Computed values

We ran DD-PBE0 on HSE06 geometries on the point defect Tc_Zr in monoclinic zirconium(IV) oxide (charge +2, spin 1/2, about C1 symmetry, nucleus: Zr with 7 O at 2.04 to 2.27 Å, 3.44 Å from the atom with the most spin) (remark: hardly checked against measurements for such a metal; the isotropic part is numerically unsure by about 3 MHz; the isotropic part lacks core polarization) and found that its isotropic hyperfine parameter a for zirconium-91 is -14.2 MHz.